{"formula": "T-phase (P42/nmc) Hf0.5Zr0.5O2 (001) film with 6 layers of metal ions and vacuum on both sides", "case": "cations ordered in alternating Hf and Zr planes, 1 HF added to each face of the 26 Å² surface cell, Miller indices for a 3.6 × 3.6 × 5.2 Å cell", "xc": "r²SCAN on r²SCAN+rVV10 geometries", "remark": "not checked against measurements; the film left that phase as it relaxed, and what it became depends on the search; sensitive to the arrangement of H", "absolute vacuum-level difference between the two surfaces [eV]": 0.00}
{"formula": "M-phase (P21/c) HfO2 (-111) film with 5 layers of metal ions and vacuum on both sides", "case": "1 HF adsorbed on each surface per 44 Å² cell", "xc": "PBEsol on r²SCAN+rVV10 geometries", "remark": "not checked against measurements; sensitive to the arrangement of H", "absolute vacuum-level difference between the two surfaces [eV]": 0.69}
{"formula": "T-phase (P42/nmc) ZrO2 (100) film with 8 layers of metal ions and vacuum on both sides", "case": "top and bottom surfaces each with 1 O swapped for as many NH per 37 Å², Miller indices of the 3.6 × 3.6 × 5.2 Å cell", "xc": "r²SCAN+rVV10", "remark": "not checked against measurements; it may have no barrier to the lower form; sensitive to the arrangement of H; only metastable", "absolute vacuum-level difference between the two surfaces [eV]": 0.00}